Simulation summary

Q: What does r2SCAN+rVV10 give for Bi2Mg4Al8Te13 (I-4, no. 82)?
A: The net magnetic moment is 0.00 μB per atom.